DFT results

Formula & Symmetry & Method & Volumetric mass density [g/cc] & E$_{hull}$ (compound itself excluded from the hull) [meV atom⁻¹] & Cohesive energy (E$_{coh}$) [eV atom⁻¹] & Fermi-level density of states [per eV per atom] \\
\hline
LiV15C8 & Cm & r²SCAN & 5.56 & 108 & 5.97 & 0.51 \\